First-principles data

amorphous HfO2 with 6.7 OH/nm², reaction [C4H9S]* + ZrCp(NMe2)3 → NMe2* + [C4H9S]Zr(C5H5)(NMe2)2 (ZrCp(NMe2)3 = (cyclopentadienyl)tris(dimethylamido)zirconium) at a full inhibitor layer of butanethiol (bound by BuSH + OH* → C4H9S* + H2O; 3.3 per nm²), less one molecule per cell,, 1.19 nm² surface unit cell, gas-phase pressure of 10 Pa
functional: transition-state theory on HSE06-D3(BJ)//r2SCAN+rVV10
remark: not checked against measurements; in the adsorbed product the ligand only bridges to the surface; no saddle was found; one patch of a glass that a learned potential made; the products lie above the transition state; with estimated vibrations
log10(net TOF / s⁻¹) at 150 °C, without competing reactions: -11.6
log10(net TOF / s⁻¹) at 250 °C, without competing reactions: -9.8
log10(net TOF / s⁻¹) at 350 °C, without competing reactions: -7.7

amorphous SiO2 with 4.1 OH/nm², reaction O-H* + MoCl5 → O-MoCl4* + HCl at a full inhibitor layer of (dimethylamino)dimethyl(octyl)silane (bound by SiMe2(nOct)(NMe2) + H* → SiC10H23* + C2H7N; 2.8 per nm²), A = 1.45 nm² per cell
functional: r2SCAN+rVV10
remark: an unconfirmed saddle; one patch of a glass that a learned potential made; the slab has a lower form
QTAIM charge of the reacting O atom at the transition state: -1.42 e
QTAIM charge of the reacting H atom at the transition state: 0.53 e
QTAIM charge of the reacting Mo atom at the transition state: 2.12 e
QTAIM charge of the reacting Cl atom at the transition state: -0.53 e

clean Cu(111), reaction Ta(NtBu)(NMe2)3 → Ta(NtBu)(NMe2)2* + NMe2* (Ta(NtBu)(NMe2)3 = (tert-butylimido)tris(dimethylamido)tantalum) at a full inhibitor layer of butanethiol (bound by BuSH → C4H9S* + ½ H2; 6.1 per nm²), A = 1.48 nm² per cell
functional: r2SCAN+rVV10
remark: not checked against measurements; a product has no bond to the surface, and might desorb; a surface atom is drawn up, over an unknown barrier; includes a rearrangement of the surface
reaction energy before product desorption, relative to the separated reactants: 1.79 eV

clean Ru(0001), reaction [C8H18O3P]* + HfCl4 → Cl* + [C8H18O3P]HfCl3* at a full inhibitor layer of octylphosphonic acid (bound by OctPO3H2 → PC8H18O3* + ½ H2; 5.7 per nm²), A = 1.57 nm² per cell
functional: rev-vdW-DF2//r2SCAN+rVV10
remark: not checked against measurements; a lower path may exist; the top may be a constrained point on the way into the layer
transition-state energy referenced to the reactants at infinite separation: 3.63 eV

pristine TiN(100), reaction C4H7O2* → C4H7O* + O* at a full inhibitor layer of butanoic acid (bound by nPrCOOH → C4H7O2* + ½ H2; 5.6 per nm²), A = 1.78 nm² per cell
functional: rev-vdW-DF2//r2SCAN+rVV10
remark: r2SCAN+rVV10 missed its lab check on layers' densities and losses; the products may lie far above their lowest places
ΔE_rxn (adsorbed products): 2.20 eV

bare W(110), reaction [C4H9S]* + Al(iBu)3 → iBu* + [C4H9S]Al(iBu)2 (Al(iBu)3 = triisobutylaluminium) at a full inhibitor layer of butanethiol (bound by BuSH → C4H9S* + ½ H2; 6.1 per nm²), 1.48 nm² cell, gas at 10 Pa
functional: transition-state theory on optB88-vdW//r2SCAN+rVV10
remark: not checked against measurements; an inhibitor lifts off the surface, over an unknown barrier; from a constrained structure, not a true saddle; with estimated vibrations
log10 of the forward rate constant from the adsorbed state (s⁻¹) at 250 °C: -41.1

clean Mo(110), Mo(CO)6 adsorbed on a full inhibitor layer of (dimethylamino)dimethyl(octyl)silane (bound by SiMe2(nOct)(NMe2) → SiC12H28N* + ½ H2; 2.6 per nm²), 1.54 nm² surface unit cell, gas-phase pressure of 10 Pa
functional: transition-state theory on optB88-vdW//r2SCAN+rVV10
remark: not checked against measurements; with estimated vibrations
log10 θ_mol,eq (fractional, non-reactive) at 250 °C: -5.9